formula, symmetry, case, theory, remark, result
InAlPAs, Pmm2, "-3.6% biaxial strain in the (010) plane, other dimensions held", DFT (LDA), -, theoretical VBM–CBM gap 0.77 eV
YScIn₂N₄, I4/mmm, at 4 GPa, DFT-HSE06, -, "theoretical direct gap E_g,dir 1.408 eV"
SrCuZn₂Sn, Imm2, -, DFT-HSE06, -, atomic volume 21.6 Å3/atom
Cs₅HBrF₃, Cm, -, DFT-r2SCAN, -, E_f -2.15 eV/atom
V₃Co₄Zn, R3̄m, on the lattice of Ti3Co4Zn, DFT-r2SCAN, -, lowest q = 0 optical phonon frequency ν_opt (minus sign if imaginary) 82.93 cm⁻¹
SrZnCdF6, P312, -1% biaxial strain in the (0001) plane, DFT (LDA), -, atomic volume 14.4 Å3/atom
InPSTe₃, P1, -, DFT-r2SCAN, -, atomic volume 33.5 Å3/atom
Ag₃SO₄F, P4̄3m, -3% uniaxial strain along [110], DFT (LDA), -, energy difference ΔE with respect to the unstrained lattice 0.621 meV atom⁻¹; uniaxial normal stress (compression negative) -0.645 GPa
HgHf₂Ti, P4/mmm, -, HISS, -, atomic volume 20.4 Å3/atom
Rb₂CdF₂I₂, I4/mmm, -1% biaxial strain in the (001) plane, PBEsol+D3(BJ), -, atomic volume 25.7 Å3/atom
Pb₄SeS₂Te, Cmmm, -, DFT-PBEsol, -, atomic volume 28.4 Å3/atom
ZnHgTi₂O₆, R3, "+2.4% uniaxial strain along [0001], other dimensions held", DFT-HSE06, -, "theoretical direct gap E_g,dir 3.942 eV"
Ca₃MgCu₂, P4/mmm, +1% biaxial strain in the (100) plane, DFT-PBEsol, without LO-TO splitting, top zone-centre optical mode 203 cm⁻¹
ZnHgSeTe, P3m1, +3% biaxial strain in the (001) plane, DFT-r2SCAN, -, atomic volume 30.1 Å3/atom
Lu2S2Se, Immm, -, DFT-HSE06, without LO-TO splitting, top zone-centre optical mode 319 cm⁻¹
Ga2S2Te, I41md, "+1.5% biaxial strain in the (110) plane, other dimensions held", DFT-HSE06, -, theoretical VBM–CBM gap 2.99 eV